Simulation summary

With PBEsol, we obtain for the (11-20) face of ordered ZnS0.5Se0.5 (R3m) (film 3.9 angstroms in thickness) a surface energy γ of 0.4 J/m^2.

With PBEsol, we obtain for Mg2Hg2SeS3 (Fmm2) (remark: doubtful) a mean electronic dielectric constant ε∞ of 6.869 and a long-wavelength refractive index n∞ averaged over polarisation directions of 2.621.

Calculations on AlGaSr (P-6m2) with PBEsol yield a calculated bandgap of 0.0 eV.

With WC, we obtain for a V_As[0] center (site 3 of 3) in Ga3In2As3Sb2 (Cm) (30-atom host supercell) (remark: doubtful) a net μ_spin per cell of 0.121 Bohr magnetons and a largest atomic spin magnetic moment of 0.019 Bohr magnetons.

With r2SCAN, we obtain for Ga3Al5Sb8 (Cm) a mean nearest-neighbour (NN) distance of antimony for a coordination number of 4 of 2.670 Å.

Calculations on the (001) face of rock salt hafnium(III) nitride (film 6.8 angstroms in thickness) with PBE yield a surface energy γ of 1.5 J/m^2.

Calculations on the (11-20) face of Al2V3TiC2 (P3m1) (film 4.4 angstroms in thickness) with r2SCAN (remark: doubtful: it includes the strain energy of another functional's geometry) yield a surface energy γ of 2.7 J/m^2.

Calculations on Cs2AgSbCl6 double perovskite (Fm-3m) with PBEsol yield a mean electronic dielectric constant ε∞ of 4.845, a long-wavelength refractive index n∞ averaged over polarisation directions of 2.201 and a linear birefringence (e-ray index minus o-ray index) of 0.000.